First-principles data

the aqueous cleavage of the Si-Si bond of SiF3-SiH2F (a cluster model of silicon) by F⁻, 3 further explicit waters, etchant at 1 mol/L, associative path by ωB97M-V/C-PCM//B3LYP-D4 (remark: this method missed its lab check) => G(first intermediate, adduct) − G(separated reactants) at 25 °C -45.9 kJ/mol, Gibbs energy at 25 °C of the second transition state, where the silicon–oxygen bond forms, referenced to infinitely separated reactants -34.1 kJ/mol, ΔG of the second intermediate vs. separated reactants (adduct, 25 °C) -34.1 kJ/mol, relative free energy ΔG of the bond-cleaved intermediate Int3 bearing a new group on the centre at 25 °C (separated reactants taken as zero) 4.4 kJ/mol, relative Gibbs energy of TS4 (2 H transfers, 25 °C, separated reactants taken as zero) 13.6 kJ/mol, G_rel of the product complex (25 °C, reference: infinitely separated reactants) -163.5 kJ/mol